Task: estimate the optB86b-vdW result for TlFeSe₂ (space group C2/m, monoclinic) (remark: not the ground state; doubtful).
Answer: density of states N(E) averaged over approximately EF ± 0.2 eV 0.657 states/eV per atom

Task: estimate the DFT-PBEsol result for CrS (space group P6₃/mmc, hexagonal) (+2.4% equibiaxial strain in (0001)).
Answer: E_strain 7.414 meV atom⁻¹ and average in-plane stress (tensile positive) 3.722 GPa

Task: estimate the DFT (LDA) result for C₁₂H₁₂Cl₄AuN₂ (space group P1̄, triclinic) (under an applied pressure of 1.5 GPa).
Answer: density of states N(E) averaged over approximately EF ± 0.4 eV 0.111 states/eV per atom

Task: estimate the HSE06+BSE result for GaAl₄N₅ (space group I4/m, tetragonal) (uniaxial strain ∥ [100]: -4.5%, transverse dimensions constant).
Answer: n(589 nm) with excitonic effects 2.369

Q: What does EAM (force field) give for CoNi₅Al (space group I4mm, tetragonal) (remark: doubtful: it relaxed to a cell whose proportions differ from the given one's by over 8%)?
A: The Hill shear modulus is 55.91 GPa, the polycrystalline Young's modulus (Hill) is 144.6 GPa, the C11 is 223.0 GPa, the C12 is 38.83 GPa, the C13 is 92.34 GPa and the C33 is 158.0 GPa.

Q: What does DFT-HSE06 give for TiZrVTe₆ (space group Cm, monoclinic) (constrained to the HfZrVTe₆ lattice)?
A: The theoretical bandgap is 0.0 eV.

Task: estimate the DFT-r2SCAN result for AgCuPdSn (space group Pmmm).
Answer: density of states N(E) averaged over approximately EF ± 0.2 eV 0.342 states/eV per atom and avg. Fermi velocity vF 9.443 10⁵ m/s

Task: estimate the DFT (LDA) result for Nb₃Se₂ (space group I4/mmm, tetragonal) (+3% biaxial strain parallel to (001), zero out-of-plane strain).
Answer: density of states N(E) averaged over approximately EF ± 0.2 eV 0.491 states/eV per atom